Simulation summary

gallium mononitride (GaN), Sc_{Ga}-Ca_{Ga} associate, charge 0, spin 1/2, about C1 symmetry, nucleus: Ga with 4 N at 1.92 to 1.96 Å, 1.96 Å from the atom with the most spin, the lower in isotropic coupling's size of 2 such; r2SCAN on HSE06 geometries; ⁶⁹Ga nuclear quadrupole coupling eQV_zz/h 18.8 MHz; integrated spin magnetization in the atom's Voronoi volume -0.008 electrons
monoclinic gallium sesquioxide, Sr_{Ga}, charge +1, spin 1, on the Ga site with 6 O at a mean 2.00 Å, about Cs symmetry, nucleus: Ga with 4 O at 1.82 to 1.87 Å, 2.9 Å from the atom with the most spin, mean of 2 alike; r2SCAN on HSE06 geometries (remark: a lower, rearranged state exists); ⁶⁹Ga nuclear quadrupole coupling eQV_zz/h 12.6 MHz; integrated spin magnetization in the atom's Voronoi volume -0.005 electrons